CrAu8Ga2 (space group C2/m) by r2SCAN → average Bader volume of Cr 11.2 Å3, average Bader volume of Au 19.3 Å3, average Bader volume of Ga 12.5 Å3
MoFe2Pt5 (space group Pbam) by r2SCAN → formation enthalpy -0.3 eV per atom
RbC<sub>6</sub>HO<sub>4</sub>Cl<sub>2</sub>·2H<sub>2</sub>O (space group P2<sub>1</sub>/c, #14) by r²SCAN+rVV10 → effective electron mass in the b direction 1.1 m_0
Ba2 Br1 O3 Tl1 (space group P4/nmm, #129) by r2SCAN → NN Tl–O separation 2.18 angstrom, NN Ba–O separation 2.48 angstrom, NN Ba–Br separation 3.35 angstrom
Li2EuSiS4 (space group I-42m) by r²SCAN shifted to the HSE06 gap → n<sub>⊥c</sub> (λ = 589 nm) 2.17, n<sub>c</sub>(589 nm) 2.16
Ba1 La2 O8 Te1 (space group P-1, #2) by r²SCAN shifted to the HSE06 gap → long-wavelength refractive index 1.78, high-frequency relative permittivity 3.15, index of refraction at 589 nm 1.80, double refraction at long wavelengths 0.062, Δn at 589 nm 0.065, V-number 45
La5Bi4Sb (space group I4/m) by r²SCAN+rVV10 → average La Bader charge 1.57 e, average Bi Bader charge -1.55 e, average Sb Bader charge -1.64 e
Al5 Mn1 Rh4 (space group P4/mmm, #123) by r2SCAN → d(log moment)/d(log volume) 1.79, bulk modulus under hydrostatic loading 174 GPa